1. cubic V3Ni (Pm-3n): BEEF-vdW calculated E_gap 0.0 eV; vs measured: band gap 0 eV (A15, a metal, no gap)
2. tetragonal La2N (P4/mmm): DFT-HSE06 calculated E_gap 0.0 eV